Simulation summary

## Mg3Cu2In (P4/mmm), -0.75% biaxial strain in the (001) plane
SCAN results
DOS near EF (about ±0.2 eV): 0.283 states/eV per atom

## Sn2Ge2SSe3 (Pm)
rev-vdW-DF2 results
bulk modulus K: 29 GPa

## V6ZnSb (Pm-3)
SOGGA11 results
volume: 15 Å³ per atom

## Li3NbS3Te (R3m), +2% biaxial strain in the (0001) plane, other dimensions held
r2SCAN results
mean NN distance: 2.398 Å
minimum distance from Te to its nearest neighbors: 2.618 Å
largest Te–ligand distance in the first coordination shell: 2.952 Å

## In3GaAsBi3 (R3m)
PBEsol results
remark: without LO-TO splitting
highest Γ-point phonon frequency: 194 cm⁻¹

## Sc2MoAl3 (R-3m)
PET-OMat-S (machine-learned potential) results
formation energy per atom: -0.4 eV/atom

## LiIrS2 (P-3m1)
rev-vdW-DF2 results
lowest zone-center optical phonon frequency (negative if imaginary): 169.1 cm⁻¹

## Sc3NbO (Pm-3m)
SCAN+rVV10 results
DOS near EF (about ±0.2 eV): 1.183 states/eV per atom

## Ba2MoZnN (P4/mmm)
SevenNet-l3i5 (machine-learned potential) results
bulk modulus K: 56 GPa

## TaV2Ru3Co3Pt3 (P-1)
optPBE-vdW results
DOS near EF (about ±0.4 eV): 0.890 states/eV per atom

## ZnC4H4SeS3 (P1), at 2 GPa
HSE06 results
calculated lowest direct bandgap: 2.929 eV

## KRbNa2ZrTe4 (P2)
PBEsol results
formation energy per atom: -0.9 eV/atom